Simulation summary

Crystal, Case, Theory, Remark, Nuclear quadrupole coupling constant C_Q of ¹⁷O [MHz]
amorphous InGaZnO4 of low density (5.24 g/cm³), "O atom (bonded to 1 In, 1 Ga and 1 Zn; 2.37 Å from the defect) at interstitial H (charge -1; as a hydroxyl; nearest metals Zn at 2.5 Å, In at 2.7 Å, In at 2.7 Å, Zn at 3.1 Å and In at 3.3 Å)", LAK on r²SCAN geometries, "such values missed their lab check; a learned potential made the glass; it may ionize in a larger cell; metals trap two of the electrons, and in HSE06 such forms are almost never as stable as charge +1; includes a lasting rearrangement of the glass", 4.31